Computed values

[HSE06 hybrid DFT] wurtzite AlN (space group P63mc), Hf on Al's site next to Y on Al's site, charge -1, spin 1, about Cs symmetry, nucleus: Al with 4 N at 1.80 to 1.92 Å, 3.27 Å from the atom with the most spin, mean of 2 alike: quadrupole coupling eQVzz/h of ²⁷Al = -5.39 MHz, field-gradient asymmetry η = 0.84, net spin on the atom (in its Voronoi cell) = 0.015 electrons, net s spin on the atom (in its PAW sphere) = 0.004 electrons, net p spin on the atom (in its PAW sphere) = 0.004 electrons, net d spin on the atom (in its PAW sphere) = 0.002 electrons
[HSE06 hybrid DFT] α-Al2O3, Hf-Ca pair (Hf_{Al}–Ca_{Al}), charge -1, spin 1/2, about C3 symmetry, nucleus: Al with 6 O at 1.84 to 2.01 Å, 3.52 Å from the atom with the most spin, mean of 3 alike: quadrupole coupling eQVzz/h of ²⁷Al = -4.34 MHz, field-gradient asymmetry η = 0.67, net spin on the atom (in its Voronoi cell) = 0.001 electrons, net p spin on the atom (in its PAW sphere) = 0.001 electrons